Simulation summary

We ran harmonic transition-state theory on RPBE//rev-vdW-DF2 on CH$_2$OH* → CH$_2$* + OH* on the Si-terminated C49-TiSi$_2$(021) surface (a < c < b) (remark: the surface itself rearranges) and found that its log10 of the forward rate constant in s⁻¹ (200 °C) is 3.2, its log10 of the forward rate constant in s⁻¹ (300 °C) is 5.0, its log10 of the forward rate constant in s⁻¹ (400 °C) is 6.2 and its log10 of the backward rate constant in s⁻¹ (300 °C, per site at unit coverages) is -6.0. We ran harmonic transition-state theory on RPBE//rev-vdW-DF2 on the splitting of surface-bound Al(CH$_3$) into one aluminum adatom and adsorbed CH$_3$ on the (211) face of rhodium and found that its log10 of the forward rate constant in s⁻¹ (200 °C) is 6.1, its log10 of the forward rate constant in s⁻¹ (300 °C) is 7.1, its log10 of the forward rate constant in s⁻¹ (400 °C) is 7.8 and its log10 of the backward rate constant in s⁻¹ (300 °C, per site at unit coverages) is 9.4. When the reaction Mo(CO)5* → Mo(CO)4* + CO* on Mo(321) is calculated with harmonic transition-state theory on RPBE//rev-vdW-DF2 (remark: the barrier may be too low, as DFT didn't follow the whole path), the log10 of the forward rate constant in s⁻¹ (200 °C) is 13.0, the log10 of the forward rate constant in s⁻¹ (300 °C) is 13.1, the log10 of the forward rate constant in s⁻¹ (400 °C) is 13.1 and the log10 of the backward rate constant in s⁻¹ (300 °C, per site at unit coverages) is 3.6. When the reaction Al(Me-amd)* → Al* + Me-amd* on Ru(10-11) (Me-amd: N,N'-dimethylacetamidinate) is calculated with harmonic transition-state theory on optB88-vdW//rev-vdW-DF2 (remark: the same calculation in rev-vdW-DF2 missed its lab check on barriers), the log10 of the forward rate constant in s⁻¹ (200 °C) is 6.0, the log10 of the forward rate constant in s⁻¹ (300 °C) is 7.4, the log10 of the forward rate constant in s⁻¹ (400 °C) is 8.4 and the log10 of the backward rate constant in s⁻¹ (300 °C, per site at unit coverages) is 5.9. We ran harmonic transition-state theory on optB88-vdW//rev-vdW-DF2 on *SiHBr → *SiBr + *H on Mo$_3$Si(110) (Si-terminated) (remark: the same calculation in rev-vdW-DF2 missed its lab check on barriers) and found that its log10 of the forward rate constant in s⁻¹ (200 °C) is 10.4, its log10 of the forward rate constant in s⁻¹ (300 °C) is 10.9 and its log10 of the forward rate constant in s⁻¹ (400 °C) is 11.3. We ran harmonic transition-state theory on optB88-vdW//rev-vdW-DF2 on *C$_2$H$_2$ → *CHC + *H on NbSi$_2$(10$\bar{1}$2) (Si-terminated) (remark: the same calculation in rev-vdW-DF2 missed its lab check on barriers) and found that its log10 of the forward rate constant in s⁻¹ (200 °C) is 4.1, its log10 of the forward rate constant in s⁻¹ (300 °C) is 5.7, its log10 of the forward rate constant in s⁻¹ (400 °C) is 6.8, its log10 of the backward rate constant in s⁻¹ (300 °C, per site at unit coverages) is 3.7 and its log10 of the reaction probability per collision from the gas (300 °C) is 0.0. We ran harmonic transition-state theory on RPBE//rev-vdW-DF2 on CH$_3$CCH(ads) → CH$_3$CC(ads) + H(ads) on CoAl(110) with mixed Al/Co termination and found that its log10 of the forward rate constant in s⁻¹ (200 °C) is 5.4, its log10 of the forward rate constant in s⁻¹ (300 °C) is 6.9, its log10 of the forward rate constant in s⁻¹ (400 °C) is 8.0, its log10 of the backward rate constant in s⁻¹ (300 °C, per site at unit coverages) is 5.4 and its log10 of the reaction probability per collision from the gas (300 °C) is 0.0. When the reaction Hf(N(CH3)2)(NH3)* → Hf(NH3)* + N(CH3)2* on Hf/N-terminated HfN(100) is calculated with harmonic transition-state theory on r²SCAN+rVV10//rev-vdW-DF2 (remark: the same calculation in rev-vdW-DF2 missed its lab check on barriers; the program warned about an electronic state), the log10 of the forward rate constant in s⁻¹ (200 °C) is -0.5, the log10 of the forward rate constant in s⁻¹ (300 °C) is 1.8, the log10 of the forward rate constant in s⁻¹ (400 °C) is 3.5 and the log10 of the backward rate constant in s⁻¹ (300 °C, per site at unit coverages) is 7.6.